First-principles data

| crystal | system | theory | remark | initial-state chemical shift of the Zn 1s binding energy from its mean in the defect-free film [eV] | Zn 1s binding energy shift without final-state effects, relative to the same atom in the absence of the defect [eV] |
|---|---|---|---|---|---|
| a-Ga-Zn-O (cation ratio Ga:Zn = 1:2) | Zn atom (bonded to 4 O; 3.45 Å from the defect) at interstitial H (charge -1; as a hydroxyl; nearest metals Zn at 2.2 Å, Zn at 2.4 Å, Zn at 2.4 Å, Zn at 2.5 Å and Zn at 2.6 Å) | r²SCAN | not checked against measurements; a learned potential made the glass; metals trap two of the electrons, and in HSE06 such forms are almost never as stable as charge +1; includes a lasting rearrangement of the glass; without the cell's charged background, about 0.2 eV higher per unit of positive charge; with the core hole its sign may differ | -0.36 | -0.14 |
| a-Ga-Zn-O (cation ratio Ga:Zn = 1:1) | Zn atom (bonded to 4 O; 3.25 Å from the defect) at an O vacancy holding two H (charge 0; as two H on metals; the missing O was bonded to 1 Ga and 2 Zn; nearest metals Ga at 1.8 Å, Zn at 2.0 Å, Zn at 2.1 Å, Zn at 2.8 Å and Zn at 3.7 Å) | r²SCAN | not checked against measurements; a learned potential made the glass; with the core hole its sign may differ | -0.41 | 0.21 |
| a-Ga-Zn-O (cation ratio Ga:Zn = 1:5) | Zn atom (neighbours O at 1.89, 1.97 and 2.12 Å; H at 1.62 Å; nearest metal Zn at 2.77 Å; 1.62 Å from the defect) at interstitial H (charge -1; as H on metal; nearest metals Zn at 1.6 Å, Zn at 1.8 Å, Zn at 3.0 Å, Zn at 3.0 Å and Zn at 3.2 Å) | r²SCAN | not checked against measurements; a learned potential made the glass; usually not the lowest form at this charge; without the cell's charged background, about 0.2 eV higher per unit of positive charge; with the core hole its sign may differ | 0.47 | -0.59 |
| amorphous In-Zn oxide (In:Zn = 1:3) | Zn atom (bonded to 4 O; 3.09 Å from the defect) at interstitial H (charge +1; as a hydroxyl; nearest metals Zn at 2.2 Å, Zn at 2.5 Å, In at 2.7 Å, In at 2.8 Å and Zn at 2.8 Å) | r²SCAN | not checked against measurements; a learned potential made the glass; without the cell's charged background, about 0.2 eV higher per unit of positive charge; with the core hole its sign may differ | -0.09 | 0.08 |